Computed values

- Nb$_3$Co$_2$Si (111) surface (space group Fd$\bar{3}$m), slab: large: the study of adsorption in BEEF-vdW (on RPBE's structures) BEEF-vdW error estimate for E$_{ads}$(H) 0.08 eV
- AlB2-type VB2 (space group P6/mmm), (10-11) surface: the study of adsorption in BEEF-vdW (on RPBE's structures) BEEF-vdW error estimate for E$_{ads}$(H) 0.06 eV
- Co2FeAl (space group Fm-3m), (110) surface, slab: large: the study of adsorption in BEEF-vdW (on RPBE's structures) BEEF-vdW error estimate for E$_{ads}$(H) 0.08 eV, BEEF-vdW error estimate for E$_{ads}$(S) 0.16 eV, BEEF-vdW error estimate for the adsorption energy of hydrogen relative to that of sulfur 0.14 eV
- MoCoB (210) surface (space group Pnma): the study of adsorption in BEEF-vdW (on RPBE's structures) BEEF-vdW error estimate for E$_{ads}$(H) 0.07 eV, BEEF-vdW uncertainty in the adsorption energy of CO 0.18 eV, BEEF-vdW ensemble uncertainty in the adsorption energy difference between H and CO 0.13 eV
- Ca$_2$Mn$_2$C$_2$N (001) surface (space group C2/m): the study of adsorption in BEEF-vdW (on RPBE's structures) BEEF-vdW error estimate for E$_{ads}$(H) 0.14 eV, BEEF-vdW error estimate for E$_{ads}$(N) 0.16 eV, BEEF-vdW error estimate for the adsorption energy of hydrogen relative to that of nitrogen 0.22 eV
- CoNiAs$_2$ (10$\bar{1}$0) surface (space group P$\bar{3}$m1): the study of adsorption in BEEF-vdW (on RPBE's structures) BEEF-vdW error estimate for E$_{ads}$(H) 0.12 eV, BEEF-vdW error estimate for E$_{ads}$(O) 0.33 eV, BEEF-vdW error estimate for the adsorption energy of hydrogen relative to that of oxygen 0.28 eV
- Zr$_2$Be$_2$Zn (010) surface (space group Cmmm): the study of adsorption in BEEF-vdW (on RPBE's structures) BEEF-vdW error estimate for E$_{ads}$(H) 0.07 eV
- Pd$_3$S$_4$ (331) surface (space group Fd$\bar{3}$m): the study of adsorption in BEEF-vdW (on RPBE's structures) BEEF-vdW error estimate for E$_{ads}$(H) 0.15 eV, BEEF-vdW uncertainty in the adsorption energy of CO 0.16 eV, BEEF-vdW ensemble uncertainty in the adsorption energy difference between H and CO 0.11 eV
- MgPd2 (space group Pnma), (210) surface: the study of adsorption in BEEF-vdW (on RPBE's structures) BEEF-vdW error estimate for E$_{ads}$(H) 0.12 eV, BEEF-vdW uncertainty in the adsorption energy of CO 0.22 eV, BEEF-vdW ensemble uncertainty in the adsorption energy difference between H and CO 0.14 eV
- NiPdSi2 (space group P21/m), (011) surface: the study of adsorption in BEEF-vdW (on RPBE's structures) BEEF-vdW error estimate for E$_{ads}$(H) 0.09 eV, BEEF-vdW uncertainty in the adsorption energy of CO 0.11 eV, BEEF-vdW ensemble uncertainty in the adsorption energy difference between H and CO 0.10 eV
- Tm5Ir4Ge10 (space group P4/mbm), (110) surface: the study of adsorption in BEEF-vdW (on RPBE's structures) BEEF-vdW error estimate for E$_{ads}$(H) 0.08 eV, BEEF-vdW uncertainty in the adsorption energy of CO 0.19 eV, BEEF-vdW ensemble uncertainty in the adsorption energy difference between H and CO 0.17 eV
- Sc3ZnO (space group Pm-3m), (100) surface: the study of adsorption in BEEF-vdW (on RPBE's structures) BEEF-vdW error estimate for E$_{ads}$(H) 0.12 eV